Q: What does r2SCAN+rVV10 give for the reaction Al* + 3 F* + H(Me2amd)(g) → Al vacancy + AlF2(Me2amd)(g) + HF(g) (Me2amd = N,N'-dimethylacetamidinate) at a top Al atom (originally bonded to 3 F and 3 O) on fluorinated α-Al₂O₃(0001) with 10.2 F/nm² (in a rebuilt form of the surface, 1.37 nm² cell) (remark: this method missed its lab check on which materials etch; the starting site has a lower form; the surface has many rebuilt forms, and lower ones may exist)?
A: The overall reaction energy per atom removed is 4.31 eV.

Q: What does RPBE//r2SCAN+rVV10 give for the reaction Hf* + 4 F* + SiCl4(g) → Hf vacancy + HfF3Cl(g) + SiFCl3(g) at a top Hf atom (originally bonded to 5 F and 1 O) on amorphous HfO2 with 6.7 F per nm² (1.19 nm² cell) (remark: r2SCAN+rVV10 missed its lab check on which materials etch; one patch of a glass that a learned potential made; the surface is metastable, as it has a lower form)?
A: The overall reaction energy per atom removed is 1.27 eV.

Task: estimate the rev-vdW-DF2//r2SCAN+rVV10 result for the etch reaction ZrF4(s) + 3 CF3COOH(g) → ZrF(CF3COO)3(g) + 3 HF(g) of ZrF₄ bulk (C2/c) (remark: only r2SCAN+rVV10 has a lab check's verdict).
Answer: overall reaction energy per atom removed 2.63 eV

Task: estimate the ωB97M-V//r2SCAN+rVV10 result for the reaction Al* + 3 F* + 3 HI(g) → Al vacancy + AlI3(g) + 3 HF(g) at a top Al atom (originally bonded to 5 F) on amorphous AlF₃ (a-AlF₃) (1.39 nm² cell) (remark: r2SCAN+rVV10 missed its lab check on which materials etch; one site of one small amorphous model).
Answer: overall reaction energy per atom removed 5.17 eV